crystal, symmetry, system, theory, result
rhombohedral Ga3MgNi4, R-3m, "silicon dopant on a gallium site (SiGa) (8-fold site), substituted fraction x = 1/12", PBEsol, density of states within about 0.4 eV of the Fermi level 0.458 states/eV per atom
V2Ru, P-3m1, "(10-10) surface, 10.9 Å film", MACE-MPA-0 (machine-learned potential), surface energy 2.78 J/m²
(1 0 0)-oriented tetragonal AgAl2Zr2 surface, P4/mbm, 6.6 Å thin film, vdW-DF3-opt2, work function 3.95 eV
hexagonal Ag6InSb, P-6m2, "magnesium dopant on a silver site (MgAg) (site 1 of 2), substituted fraction x = 1/18", r²SCAN, lattice constant a 6.071 Å; lattice constant c 4.752 Å; mean distance from the doped site to its 12 nearest neighbours 3.003 Å; change in volume per atom 0.544 %